Computed values

Formula; Symmetry; Case; Theory; Mean electron effective mass [m_e]
La₄SeS₃O₄; Cm, no. 8; under 2 GPa; PBEsol; 0.51